First-principles data

## monoclinic Cd₃MgO₄ [Pm, no. 6]
DFT (r2SCAN) results
volume: 15 Å³ per atom

## HfZr2CN2 [Immm]
SevenNet-l3i5 (machine-learned potential) results
volume: 12 Å³ per atom